- Sc6Co2In [Immm]: r2SCAN worst-axis ρ0λ 40.5 ×10⁻¹⁶ Ω m², spin polarization P of the electric current -13 %
- Mg8NiIn2 [Immm]: r2SCAN theoretical Eg 0.00 eV
- SrPdZn [Pnma]: r2SCAN mean atoms-in-molecules (AIM) charge on Sr 1.32 e, mean atoms-in-molecules (AIM) charge on Pd -1.18 e, mean atoms-in-molecules (AIM) charge on Zn -0.15 e
- HfTaSe4 [P2/m, monoclinic]: r²SCAN+rVV10 Hf 5d partial density of states at the Fermi level per eV per Hf atom 0.40, Ta 5d partial density of states at the Fermi level per eV per Ta atom 1.03, Se 4p partial density of states at the Fermi level per eV per Se atom 0.12
- Co3Ni12Pt [P4/mmm]: r2SCAN magnetic moment per atom 0.95 Bohr magnetons per atom
- SrCa2Sn3Te6 [C2/m, monoclinic]: r²SCAN+rVV10 shear modulus μ 25.1 GPa, Young modulus 62.8 GPa, Poisson's ratio (μ) 0.25, D_calc 5.37 g/cm3, inverse volume compressibility 42.0 GPa, Ranganathan–Ostoja-Starzewski anisotropy index 1.9
- C14H18I2N2 [P21/c, monoclinic]: r²SCAN+rVV10 5p-projected electron count per I site in the occupied bands 5.8, normalized first moment of the occupied I 5p projected density of states about the VBM -0.14 eV
- La2IrCuSn4 [Amm2, orthorhombic]: r2SCAN small-sphere absorption in water over the 400–700 nm range 15 μm²/μm³, small-sphere absorption in water over the 700–1350 nm range 5.8 μm²/μm³
- CaHf(BO3)2 [R-3, rhombohedral]: r2SCAN mean atoms-in-molecules (AIM) charge on Ca 1.67 e, mean atoms-in-molecules (AIM) charge on Hf 2.80 e, mean atoms-in-molecules (AIM) charge on B 2.42 e, mean atoms-in-molecules (AIM) charge on O -1.55 e
- Ta4NbCr [P4/mmm]: r2SCAN logarithmic volume derivative of the magnetic moment 7.01, inverse volume compressibility 193 GPa
- ScFeRh4Ga2 [P4/mmm, tetragonal]: r2SCAN closest Fe–Rh contact distance 2.59 Å, closest Rh–Ga contact distance 2.59 Å, closest Sc–Rh contact distance 2.68 Å
- YTi2Ir3 [P4/mmm, tetragonal]: r2SCAN average volume per atom 16.5 Å^3/atom